Ir(100) with adsorbed CH3CCH
functional: rev-vdW-DF2
shortest interfacial C–Ir bond, adsorbate C to surface Ir: 2.10 angstrom
d(C–H) in the adsorbate: 1.10 angstrom
d_max(C-C) within the adsorbate: 1.50 angstrom